DFT results

PdCu₂Zn (space group No. 123) was studied in r2SCAN, where its bare intraband plasma frequency ħω_p equals 6.47 eV, its smallest eigenvalue of the unscreened plasma frequency tensor equals 4.95 eV, its LSPR quality factor −ε′/ε″ (λ = 633 nm) equals 0.79, its solar absorptance of an opaque sample equals 31 %, its daylight transmittance of a 10 nm film equals 26 % and its width of the hyperbolic region equals 0.00 eV.

Ca₂Ag₅Al₅ (space group No. 47) was studied in r2SCAN, where its bare intraband plasma frequency ħω_p equals 4.85 eV, its smallest eigenvalue of the unscreened plasma frequency tensor equals 4.47 eV, its ħω of the lowest plasmon equals 11.63 eV, its LSPR quality factor −ε′/ε″ (λ = 633 nm) equals 0.06, its solar absorptance of an opaque sample equals 36 % and its daylight transmittance of a 10 nm film equals 24 %.

NbV2Sn (space group P4/mmm) was studied in r2SCAN, where its bare intraband plasma frequency ħω_p equals 3.24 eV, its smallest eigenvalue of the unscreened plasma frequency tensor equals 3.15 eV, its ħω of the lowest plasmon equals 18.44 eV, its solar absorptance of an opaque sample equals 44 %, its daylight transmittance of a 10 nm film equals 16 % and its width of the hyperbolic region equals 0.00 eV.

CaCuGa (space group No. 62) was studied in r2SCAN, where its bare intraband plasma frequency ħω_p equals 4.15 eV, its smallest eigenvalue of the unscreened plasma frequency tensor equals 3.50 eV, its ħω of the lowest plasmon equals 12.57 eV, its LSPR quality factor −ε′/ε″ (λ = 633 nm) equals 0.24, its solar absorptance of an opaque sample equals 36 % and its daylight transmittance of a 10 nm film equals 26 %.

Within r2SCAN, Ni2PtSb (space group P4/mmm) is found to have a bare intraband plasma frequency ħω_p of 4.12 eV, a smallest eigenvalue of the unscreened plasma frequency tensor of 2.40 eV, a ħω of the lowest plasmon of 16.09 eV, a LSPR quality factor −ε′/ε″ (λ = 633 nm) of 0.28, a solar absorptance of an opaque sample of 40 % and a daylight transmittance of a 10 nm film of 20 %.

Within r2SCAN, SrPd3Ge2 (space group Imma) is found to have a bare intraband plasma frequency ħω_p of 3.40 eV, a smallest eigenvalue of the unscreened plasma frequency tensor of 2.87 eV, a ħω of the lowest plasmon of 13.42 eV, a solar absorptance of an opaque sample of 46 %, a daylight transmittance of a 10 nm film of 28 % and a width of the hyperbolic region of 0.00 eV.

Within r2SCAN, Zr₃RuS₆ (space group No. 148) is found to have a bare intraband plasma frequency ħω_p of 2.50 eV, a smallest eigenvalue of the unscreened plasma frequency tensor of 1.90 eV, a ħω of the lowest plasmon of 20.32 eV, a solar absorptance of an opaque sample of 61 %, a daylight transmittance of a 10 nm film of 51 % and a width of the hyperbolic region of 0.00 eV.

Within r2SCAN, ScPdSn (space group No. 189) is found to have a bare intraband plasma frequency ħω_p of 3.53 eV, a smallest eigenvalue of the unscreened plasma frequency tensor of 2.87 eV, a ħω of the lowest plasmon of 14.39 eV, a solar absorptance of an opaque sample of 49 %, a daylight transmittance of a 10 nm film of 27 % and a width of the hyperbolic region of 0.00 eV.

Y₄Ni₂Zn₅ (space group No. 10) was studied in r2SCAN, where its bare intraband plasma frequency ħω_p equals 3.92 eV, its smallest eigenvalue of the unscreened plasma frequency tensor equals 3.19 eV, its ħω of the lowest plasmon equals 12.92 eV, its LSPR quality factor −ε′/ε″ (λ = 633 nm) equals 0.62, its solar absorptance of an opaque sample equals 34 % and its daylight transmittance of a 10 nm film equals 32 %.

TaNb₂C₃ (space group No. 12) was studied in r2SCAN, where its bare intraband plasma frequency ħω_p equals 6.83 eV, its smallest eigenvalue of the unscreened plasma frequency tensor equals 6.51 eV, its ħω of the lowest plasmon equals 18.24 eV, its LSPR quality factor −ε′/ε″ (λ = 633 nm) equals 0.49, its solar absorptance of an opaque sample equals 35 % and its daylight transmittance of a 10 nm film equals 44 %.

Within r2SCAN, Sc₅Cu₄Ag (space group No. 123) is found to have a bare intraband plasma frequency ħω_p of 5.04 eV, a smallest eigenvalue of the unscreened plasma frequency tensor of 4.71 eV, a ħω of the lowest plasmon of 12.56 eV, a LSPR quality factor −ε′/ε″ (λ = 633 nm) of 0.45, a solar absorptance of an opaque sample of 40 % and a daylight transmittance of a 10 nm film of 53 %.

Within r2SCAN, Ba₂Zn₃Ga₄Al (space group No. 115) is found to have a bare intraband plasma frequency ħω_p of 4.92 eV, a smallest eigenvalue of the unscreened plasma frequency tensor of 3.34 eV, a ħω of the lowest plasmon of 11.51 eV, a solar absorptance of an opaque sample of 40 %, a daylight transmittance of a 10 nm film of 23 % and a width of the hyperbolic region of 0.00 eV.

Within r2SCAN, Sr₃Au₄Al₄ (space group No. 217) is found to have a bare intraband plasma frequency ħω_p of 3.18 eV, a ħω of the lowest plasmon of 11.04 eV, a LSPR quality factor −ε′/ε″ (λ = 633 nm) of 0.34, a solar absorptance of an opaque sample of 39 %, a daylight transmittance of a 10 nm film of 29 % and an average interband ε₂ between 800 and 2500 nm of 37.

WFe₂Pt (space group No. 123) was studied in r2SCAN, where its bare intraband plasma frequency ħω_p equals 4.16 eV, its smallest eigenvalue of the unscreened plasma frequency tensor equals 4.05 eV, its ħω of the lowest plasmon equals 15.13 eV, its LSPR quality factor −ε′/ε″ (λ = 633 nm) equals 0.16, its solar absorptance of an opaque sample equals 35 % and its daylight transmittance of a 10 nm film equals 16 %.

Within r2SCAN, BaPdSi (space group No. 14) is found to have a bare intraband plasma frequency ħω_p of 2.24 eV, a smallest eigenvalue of the unscreened plasma frequency tensor of 1.72 eV, a ħω of the lowest plasmon of 10.79 eV, a LSPR quality factor −ε′/ε″ (λ = 633 nm) of 0.09, a solar absorptance of an opaque sample of 51 % and a daylight transmittance of a 10 nm film of 40 %.

PtCu5Ga2 (space group Pbam) was studied in r2SCAN, where its bare intraband plasma frequency ħω_p equals 5.86 eV, its smallest eigenvalue of the unscreened plasma frequency tensor equals 5.68 eV, its ħω of the lowest plasmon equals 16.50 eV, its LSPR quality factor −ε′/ε″ (λ = 633 nm) equals 0.70, its solar absorptance of an opaque sample equals 27 % and its daylight transmittance of a 10 nm film equals 31 %.

Within r2SCAN, CaAgGa₂ (space group No. 62) is found to have a bare intraband plasma frequency ħω_p of 3.91 eV, a smallest eigenvalue of the unscreened plasma frequency tensor of 2.99 eV, a ħω of the lowest plasmon of 12.15 eV, a solar absorptance of an opaque sample of 43 %, a daylight transmittance of a 10 nm film of 15 % and a width of the hyperbolic region of 0.00 eV.

Hf₆As₂S (space group No. 12) was studied in r2SCAN, where its bare intraband plasma frequency ħω_p equals 3.02 eV, its smallest eigenvalue of the unscreened plasma frequency tensor equals 2.82 eV, its ħω of the lowest plasmon equals 19.55 eV, its solar absorptance of an opaque sample equals 46 %, its daylight transmittance of a 10 nm film equals 24 % and its width of the hyperbolic region equals 0.00 eV.

Within r2SCAN, NdCoSi (space group No. 129) is found to have a bare intraband plasma frequency ħω_p of 2.30 eV, a ħω of the lowest plasmon of 15.43 eV, a solar absorptance of an opaque sample of 50 %, a daylight transmittance of a 10 nm film of 29 % and an average interband ε₂ between 800 and 2500 nm of 29.

Hf₃RhC (space group No. 63) was studied in r2SCAN, where its bare intraband plasma frequency ħω_p equals 2.80 eV, its smallest eigenvalue of the unscreened plasma frequency tensor equals 2.09 eV, its ħω of the lowest plasmon equals 15.74 eV, its LSPR quality factor −ε′/ε″ (λ = 633 nm) equals 0.06, its solar absorptance of an opaque sample equals 44 % and its daylight transmittance of a 10 nm film equals 27 %.

Within r2SCAN, SrCuSn (space group No. 187) is found to have a bare intraband plasma frequency ħω_p of 4.65 eV, a smallest eigenvalue of the unscreened plasma frequency tensor of 4.20 eV, a ħω of the lowest plasmon of 2.03 eV, an energy width of the transparent range above the plasmon of 0.00 eV, a LSPR quality factor −ε′/ε″ (λ = 633 nm) of 0.35 and a solar absorptance of an opaque sample of 43 %.

TiNb₂Ga₄ (space group No. 139) was studied in r2SCAN, where its bare intraband plasma frequency ħω_p equals 2.24 eV, its ħω of the lowest plasmon equals 16.61 eV, its solar absorptance of an opaque sample equals 45 %, its daylight transmittance of a 10 nm film equals 22 %, its width of the hyperbolic region equals 0.00 eV and its average interband ε₂ between 800 and 2500 nm equals 39.

BaNiAuP (space group No. 129) was studied in r2SCAN, where its bare intraband plasma frequency ħω_p equals 4.49 eV, its smallest eigenvalue of the unscreened plasma frequency tensor equals 1.57 eV, its ħω of the lowest plasmon equals 10.97 eV, its LSPR quality factor −ε′/ε″ (λ = 633 nm) equals 0.17, its solar absorptance of an opaque sample equals 46 % and its daylight transmittance of a 10 nm film equals 44 %.

Within r2SCAN, LaPd9Bi2 (space group P4/mmm) is found to have a bare intraband plasma frequency ħω_p of 3.04 eV, a smallest eigenvalue of the unscreened plasma frequency tensor of 2.39 eV, a ħω of the lowest plasmon of 19.83 eV, a LSPR quality factor −ε′/ε″ (λ = 633 nm) of 0.03, a solar absorptance of an opaque sample of 42 % and a daylight transmittance of a 10 nm film of 19 %.

TaV₂Mo₆ (space group No. 2) was studied in r2SCAN, where its bare intraband plasma frequency ħω_p equals 6.91 eV, its smallest eigenvalue of the unscreened plasma frequency tensor equals 6.39 eV, its ħω of the lowest plasmon equals 11.03 eV, its LSPR quality factor −ε′/ε″ (λ = 633 nm) equals 0.10, its solar absorptance of an opaque sample equals 33 % and its daylight transmittance of a 10 nm film equals 15 %.

Within r2SCAN, BaSrSi₂ (space group No. 26) is found to have a bare intraband plasma frequency ħω_p of 1.68 eV, a smallest eigenvalue of the unscreened plasma frequency tensor of 1.16 eV, a ħω of the lowest plasmon of 11.17 eV, a solar absorptance of an opaque sample of 61 %, a daylight transmittance of a 10 nm film of 41 % and a width of the hyperbolic region of 0.00 eV.

Within r2SCAN, CaNi₂CuGa₄ (space group No. 166) is found to have a bare intraband plasma frequency ħω_p of 5.76 eV, a smallest eigenvalue of the unscreened plasma frequency tensor of 3.09 eV, a ħω of the lowest plasmon of 13.92 eV, a LSPR quality factor −ε′/ε″ (λ = 633 nm) of 0.26, a solar absorptance of an opaque sample of 37 % and a daylight transmittance of a 10 nm film of 37 %.

Er₂Au₂Sn (space group No. 136) was studied in r2SCAN, where its bare intraband plasma frequency ħω_p equals 3.29 eV, its smallest eigenvalue of the unscreened plasma frequency tensor equals 2.81 eV, its ħω of the lowest plasmon equals 14.18 eV, its solar absorptance of an opaque sample equals 37 %, its daylight transmittance of a 10 nm film equals 19 % and its width of the hyperbolic region equals 0.00 eV.

Ba4SrTa3O12 (space group Im-3m) was studied in r2SCAN, where its bare intraband plasma frequency ħω_p equals 2.08 eV, its ħω of the lowest plasmon equals 0.99 eV, its energy width of the transparent range above the plasmon equals 0.55 eV, its solar absorptance of an opaque sample equals 83 %, its daylight transmittance of a 10 nm film equals 97 % and its average interband ε₂ between 800 and 2500 nm equals 0.17.

Y₂RhIrB₂N₂ (space group No. 115) was studied in r2SCAN, where its bare intraband plasma frequency ħω_p equals 3.16 eV, its smallest eigenvalue of the unscreened plasma frequency tensor equals 3.04 eV, its ħω of the lowest plasmon equals 12.54 eV, its solar absorptance of an opaque sample equals 54 %, its daylight transmittance of a 10 nm film equals 41 % and its width of the hyperbolic region equals 0.00 eV.

YRhB₄ (space group No. 139) was studied in r2SCAN, where its bare intraband plasma frequency ħω_p equals 2.73 eV, its smallest eigenvalue of the unscreened plasma frequency tensor equals 1.95 eV, its ħω of the lowest plasmon equals 18.68 eV, its solar absorptance of an opaque sample equals 51 %, its daylight transmittance of a 10 nm film equals 26 % and its width of the hyperbolic region equals 0.00 eV.

Within r2SCAN, La₂Pd₄Sn₃Ge (space group No. 115) is found to have a bare intraband plasma frequency ħω_p of 4.47 eV, a smallest eigenvalue of the unscreened plasma frequency tensor of 2.99 eV, a ħω of the lowest plasmon of 12.47 eV, a LSPR quality factor −ε′/ε″ (λ = 633 nm) of 0.37, a solar absorptance of an opaque sample of 41 % and a daylight transmittance of a 10 nm film of 39 %.